Calculated properties

DD-r2SCAN gives the La<sub>Zr</sub>-P<sub>Si</sub> associate in zircon (ZrSiO<sub>4</sub>) (lowest-energy structure taken separately for each charge) (remark: not checked against measurements) a (+/0) donor level above the valence band of 0.82 eV, a pressure coefficient of the (+1/0) transition level relative to the valence band maximum of -7 meV/GPa and a d[E<sub>C</sub> − ε(+1/0)]/dP of 33 meV/GPa.
HSE06 predicts that the P<sub>C</sub>-Sc<sub>Si</sub> associate in 4H-silicon carbide (on the quasi-cubic site of C and the quasi-cubic site of Si, net spin 1 μB at charge +1 and 0 μB at charge 0) has a (+/0) donor level above the valence band of 0.30 eV and a (+/0) donor level below the conduction band of 2.84 eV.